Calculated properties

When Al2B2P3Sb (R3m) is calculated with PBEsol, the hole mass (harmonic mean over directions) is 0.304 m_e.